Computed values

Q: What does vdW-DF give for the (11-20) surface plane of Pb₃C₂Ge in P3m1, trigonal (d_slab = 6.0 Å) (remark: doubtful: it includes the strain energy of another functional's geometry)?
A: The surface energy per unit area is -0.31 J/m^2.

Q: What does MACE-MPA-0+D3(BJ) (machine-learned potential) give for the (110) surface plane of cubic cadmium(II) selenide in F-43m, cubic (d_slab = 4.4 Å)?
A: The surface energy per unit area is 0.39 J/m^2.

Q: What does GGA-PBEsol give for the (010) surface plane of wolframite-type scandium orthotantalate in P2/c, monoclinic (d_slab = 5.7 Å)?
A: The surface energy per unit area is 0.92 J/m^2.

Task: estimate the GGA-PBEsol result for the (110) surface plane of Cu₄OS in P-43m, cubic (d_slab = 9.6 Å).
Answer: surface energy per unit area 0.46 J/m^2

Task: estimate the MACE-MPA-0 (machine-learned potential) result for the (11-20) surface of MgHgZn2O4 in P3m1 (5.0 Å film).
Answer: surface energy per unit area 0.72 J/m^2

Q: What does rigid-ion Morse (force field) give for the (001) surface plane of moganite (silicon(IV) oxide) (d_slab = 3.4 Å) (remark: doubtful)?
A: The surface energy per unit area is 1.86 J/m^2.
As measured, SiO2 (amorphous, fused silica) has a mean surface energy of 0.3 J/m² (approximate, solid-vapour).

Task: estimate the PET-OMat-S (machine-learned potential) result for the (11-20) surface of layered hexagonal AlN in P63/mmc (16.5 Å film).
Answer: surface energy per unit area 2.00 J/m^2

Task: estimate the PET-OMat-S (machine-learned potential) result for the (11-20) surface plane of manganese monotelluride in P6₃/mmc, hexagonal (d_slab = 4.1 Å) (remark: not the ground state).
Answer: surface energy per unit area 0.20 J/m^2

Q: What does DFT-LDA give for the (001) surface plane of NaCl-type yttrium monosulphide (d_slab = 16.4 Å) (remark: doubtful: it includes the strain energy of another functional's geometry)?
A: The surface energy per unit area is 0.83 J/m^2.

Task: estimate the GGA-PBEsol result for the (11-20) surface plane of α-germanium(II) telluride in R3m, rhombohedral (d_slab = 4.2 Å).
Answer: surface energy per unit area 0.28 J/m^2

Q: What does PBE+D3(BJ) give for the (11-20) surface of wurtzite CuCl in P63mc (3.8 Å film) (remark: doubtful: it includes the strain energy of another functional's geometry)?
A: The surface energy per unit area is 0.38 J/m^2.

Task: estimate the GGA-PBEsol result for the (100) surface plane of CoNi₃ in I4/mmm, tetragonal (d_slab = 5.2 Å).
Answer: surface energy per unit area 2.73 J/m^2

Q: What does r²SCAN give for the (11-20) surface plane of CrMo₃C₂N₂ in P-6m2, hexagonal (d_slab = 5.6 Å) (remark: doubtful: it includes the strain energy of another functional's geometry)?
A: The surface energy per unit area is 2.87 J/m^2.

Q: What does GGA-PBEsol give for the (100) surface plane of TiGeO₄ in Imm2, orthorhombic (d_slab = 7.4 Å)?
A: The surface energy per unit area is 0.48 J/m^2.

Q: What does GGA-PBE give for the (0001) surface of TiTa2 in P-3m1 (8.5 Å film) (remark: doubtful: it includes the strain energy of another functional's geometry)?
A: The surface energy per unit area is 2.68 J/m^2.

Task: estimate the PET-OMat-S (machine-learned potential) result for the (101) surface plane of AlIn in P4/mmm, tetragonal (d_slab = 7.7 Å).
Answer: surface energy per unit area 0.30 J/m^2

Q: What does SevenNet-l3i5 (machine-learned potential) give for the (11-20) surface plane of MgHgSeTe in R3m, rhombohedral (d_slab = 8.9 Å)?
A: The surface energy per unit area is 0.19 J/m^2.

Task: estimate the r²SCAN result for the (10-10) surface plane of Ti₃Ta₃Ru₄Cu₂ in P-3m1, trigonal (d_slab = 11.4 Å) (remark: doubtful: it includes the strain energy of another functional's geometry).
Answer: surface energy per unit area 2.55 J/m^2

Task: estimate the GGA-PBEsol result for the (100) surface plane of tin antimonide in I-4m2, tetragonal (d_slab = 6.0 Å).
Answer: surface energy per unit area 0.34 J/m^2

Q: What does optB88-vdW give for the (11-20) surface of ZrTiN2 in R-3m (7.8 Å film) (remark: doubtful: it includes the strain energy of another functional's geometry)?
A: The surface energy per unit area is 2.98 J/m^2.

Task: estimate the GGA-PBE result for the (111) surface plane of ferrite (elemental iron) (d_slab = 6.6 Å).
Answer: surface energy per unit area 2.75 J/m^2
In the lab, Fe (Im-3m) shows a mean surface energy of 1.95 J/m².

Q: What does GGA-PBE give for the (001) surface of Ba2CuO3 in Immm (12.9 Å film)?
A: The surface energy per unit area is 0.46 J/m^2.

Task: estimate the GGA-PBE result for the (110) surface plane of zinc-blende boron monoarsenide (d_slab = 10.1 Å).
Answer: surface energy per unit area 1.46 J/m^2

Task: estimate the EAM (force field) result for the (001) surface plane of gamma-TiCu (d_slab = 11.9 Å).
Answer: surface energy per unit area 1.81 J/m^2

Task: estimate the DFT-LDA result for the (0001) surface of beta-Ge3N4 in P63/m (7.7 Å film).
Answer: surface energy per unit area 2.40 J/m^2

Task: estimate the GGA-PBEsol result for the (11-20) surface plane of GaAlNAs in P3m1, trigonal (d_slab = 5.3 Å).
Answer: surface energy per unit area 0.47 J/m^2

Task: estimate the PET-OMat-S (machine-learned potential) result for the (100) surface of Fe2AlB2 in Cmmm (5.8 Å film).
Answer: surface energy per unit area 2.80 J/m^2

Q: What does WC give for the (100) surface plane of InGa₄As₅ in Imm2, orthorhombic (d_slab = 4.1 Å) (remark: doubtful: it includes the strain energy of another functional's geometry)?
A: The surface energy per unit area is 0.52 J/m^2.

Task: estimate the PET-MAD-S 1.6 (machine-learned potential) result for the (100) surface plane of CaBeZnGe₂ in P4/nmm, tetragonal (d_slab = 6.1 Å).
Answer: surface energy per unit area 0.94 J/m^2

Q: What does r²SCAN give for the (010) surface plane of In₂GaAsP₂ in Cc, monoclinic (d_slab = 18.5 Å)?
A: The surface energy per unit area is 0.69 J/m^2.

Task: estimate the GGA-PBE result for the (110) surface plane of CoNiAl₂ in P4/mmm, tetragonal (d_slab = 4.0 Å) (remark: doubtful: it includes the strain energy of another functional's geometry).
Answer: surface energy per unit area 1.88 J/m^2

Task: estimate the GGA-PBEsol result for the (100) surface plane of PtNiSi₂ in Pmn2₁, orthorhombic (d_slab = 5.2 Å).
Answer: surface energy per unit area 1.86 J/m^2